Computed values

the Bethe-Salpeter equation for an X-ray absorption spectrum (on r²SCAN's bands) run on alpha-Ba₂ZrF₈ finished: BSE absorption cross-section at the first F K-edge peak = 0.57 Mb
the Bethe-Salpeter equation for an X-ray absorption spectrum (on r²SCAN's bands) run on OF [C2/c, no. 15] finished: BSE absorption cross-section at the first F K-edge peak = 4.19 Mb
the Bethe-Salpeter equation for an X-ray absorption spectrum (on r²SCAN's bands) run on BaGeF₆ [R3̄m, no. 166] finished: BSE absorption cross-section at the first F K-edge peak = 1.49 Mb